InNi<sub>5</sub>Sc<sub>12</sub> (#71) by r²SCAN → width of hyperbolic range 0.00 eV, mean interband ε2 from 800 to 2500 nm 37
Ca<sub>3</sub>Rh<sub>2</sub>Zn (#167) by r²SCAN → width of hyperbolic range 0.00 eV, mean interband ε2 from 800 to 2500 nm 12
Ag<sub>4</sub>Ba<sub>3</sub>Cu<sub>2</sub> (#12) by r²SCAN → width of hyperbolic range 0.00 eV, mean interband ε2 from 800 to 2500 nm 22
Zr2TiN3 (Immm) by r²SCAN → width of hyperbolic range 0.00 eV, mean interband ε2 from 800 to 2500 nm 7.9
GaInPd<sub>2</sub> (#194) by r²SCAN → width of hyperbolic range 0.00 eV, mean interband ε2 from 800 to 2500 nm 27
AgIrMg<sub>3</sub> (#63) by r²SCAN → width of hyperbolic range 0.00 eV, mean interband ε2 from 800 to 2500 nm 42
Ga<sub>4</sub>Ti<sub>5</sub> (#193) by r²SCAN → width of hyperbolic range 0.00 eV, mean interband ε2 from 800 to 2500 nm 35
Al<sub>16</sub>Ba<sub>2</sub>Pt<sub>9</sub> (#71) by r²SCAN → width of hyperbolic range 0.00 eV, mean interband ε2 from 800 to 2500 nm 36
Rh<sub>5</sub>Ti<sub>6</sub>V (#71) by r²SCAN → width of hyperbolic range 0.00 eV, mean interband ε2 from 800 to 2500 nm 50
HfMo2 (P63/mmc) by r²SCAN → width of hyperbolic range 0.00 eV, mean interband ε2 from 800 to 2500 nm 50
AlGeW (#107) by r²SCAN → width of hyperbolic range 0.08 eV, mean interband ε2 from 800 to 2500 nm 19
CaNi<sub>5</sub>Sc<sub>4</sub> (#123) by r²SCAN → width of hyperbolic range 0.00 eV, mean interband ε2 from 800 to 2500 nm 25
Ca<sub>3</sub>Cu<sub>2</sub>Sn<sub>3</sub> (#12) by r²SCAN → width of hyperbolic range 0.00 eV, mean interband ε2 from 800 to 2500 nm 36
Ba2Pt4Sn3Bi (P-4m2) by r²SCAN → width of hyperbolic range 0.00 eV, mean interband ε2 from 800 to 2500 nm 37
B<sub>6</sub>Ta<sub>5</sub> (#65) by r²SCAN → width of hyperbolic range 0.00 eV, mean interband ε2 from 800 to 2500 nm 39
HfIrSc<sub>2</sub> (#63) by r²SCAN → width of hyperbolic range 0.00 eV, mean interband ε2 from 800 to 2500 nm 37